{"compound": "Pb2TiSnO6", "space_group": "Pmm2", "system": "on the lattice of Pb2ZrSnO6", "method": "PBE", "average electron effective mass [m₀]": 0.46}
{"compound": "YSi2NbO8", "space_group": "I-4m2", "method": "PBE", "remark": "doubtful", "average electron effective mass [m₀]": 2.32}
{"compound": "spinel CdIn2O4", "space_group": "Fd-3m", "method": "PBE", "average electron effective mass [m₀]": 0.15}
{"compound": "ordered Sn0.2Si0.3Ge0.5", "space_group": "Imm2", "method": "LDA", "remark": "doubtful: the gap is so narrow that the bands may be inverted", "average electron effective mass [m₀]": 0.25}
{"compound": "barium titanium tin oxide Ba2TiSnO6", "space_group": "P4/mmm", "system": "(001) biaxial strain, ε = -1%", "method": "PBE", "average electron effective mass [m₀]": 0.29}
{"compound": "TlAlF4", "space_group": "I4/mcm", "system": "+1.5% biaxial strain in the (110) plane, other dimensions held", "method": "PBE", "average electron effective mass [m₀]": 0.54}
{"compound": "Sc3InGa2N6", "space_group": "Cm", "system": "+0.75% biaxial strain in the (001) plane", "method": "PBEsol", "average electron effective mass [m₀]": 0.47}
{"compound": "ordered Sn0.5Ge0.5Se", "system": "2D sheet, both in-plane lattice constants changed by +4%", "method": "rev-vdW-DF2", "average electron effective mass [m₀]": 0.26}
{"compound": "indium selenide InSe", "system": "2D sheet, both in-plane lattice constants changed by +4.8%", "method": "PBE", "average electron effective mass [m₀]": 0.17}
{"compound": "Si5GeN8", "space_group": "Pm", "system": "+1.5% biaxial strain in the (001) plane", "method": "GFN1-xTB (tight binding)", "average electron effective mass [m₀]": 0.96}
{"compound": "aluminum zirconium oxide Al2ZrO5", "space_group": "Cmcm", "system": "(001) plane strained biaxially by +3%, remaining dimensions unchanged", "method": "PBEsol", "average electron effective mass [m₀]": 0.45}
{"compound": "LaAs3O8", "space_group": "Cm", "method": "PBEsol", "average electron effective mass [m₀]": 1.35}
{"compound": "AuBr", "space_group": "P42/ncm", "system": "+2.4% biaxial strain in the (001) plane", "method": "LDA", "average electron effective mass [m₀]": 0.90}
{"compound": "indium gallium aluminum nitride InGa2Al3N6", "space_group": "Cm", "method": "r2SCAN", "average electron effective mass [m₀]": 0.25}
{"compound": "ordered Zr0.5Ti0.5O2", "space_group": "Cmmm", "method": "PBE", "remark": "doubtful", "average electron effective mass [m₀]": 0.95}
{"compound": "hafnium tin oxide HfSnO4", "space_group": "P21/m", "system": "(010) biaxial strain, ε = -0.5%", "method": "PBEsol", "average electron effective mass [m₀]": 0.42}